crystal & method & distance to the nearest Rh atom (at its lowest site) [Å] & height above the clean surface's outermost atom (at its lowest site) [Å] & Bader charge (at its lowest site) [e] & magnitude of its Hirshfeld spin moment (at its lowest site) [μB] & energy in the hcp hollow less that in the fcc hollow [eV] \\
\hline
lone Pb ad-atom on Rh(111) & PBEsol & 2.73 & 2.26 & 0.52 & 0.00 & 0.002 \\